DFT results

## Ba4PdAg (C2/c)
r²SCAN+rVV10 results
magnetic moment: 0.1 μB per atom

## LaMnOSb (P4/nmm, No. 129)
r²SCAN results
magnetic moment: 0.0 μB per atom

## La2Mo2O7 (Pnnm, No. 58)
r²SCAN+U results
magnetic moment: 0.0 μB per atom

## C4TaU3 (P2/c, No. 13)
r²SCAN results
magnetic moment: 0.3 μB per atom

## melilite-type Ge2MnOS6Sr2
r²SCAN results
magnetic moment: 0.0 μB per atom

## perovskite MnO3V (Pnma, No. 62)
r²SCAN results
magnetic moment: 1.2 μB per atom

## BaIr (R-3m, No. 166)
r²SCAN+rVV10 results
magnetic moment: 0.4 μB per atom

## CsHgKRb3 (P2_1/m, No. 11)
r²SCAN results
magnetic moment: 0.0 μB per atom